Calculated properties

r2SCAN+D3(BJ)-ATM gives SrZnOTe (P63mc) (-1.5% biaxial strain in the (10-10) plane) an average ε$_∞$ of 5.494 and a static refractive index n(0) averaged over directions of 2.344. PBEsol predicts that ordered In$_{0.25}$Al$_{0.75}$P$_{0.25}$As$_{0.75}$ (P3m1) (remark: doubtful) has an average ε$_∞$ of 9.983 and a static refractive index n(0) averaged over directions of 3.160. PBEsol gives ordered Mg$_{0.5}$Zn$_{0.5}$I (P6$_3$/mmc) an average ε$_∞$ of 4.211, a static refractive index n(0) averaged over directions of 2.052, a signed birefringence (n$_ε$ − n$_ω$) of -0.184 and a lowest zone-centre optic mode frequency (negative when imaginary) of -28.40 cm⁻¹. r2SCAN+D3(BJ) gives ScBiO3 (C2/m) an average ε$_∞$ of 5.264 and a static refractive index n(0) averaged over directions of 2.294.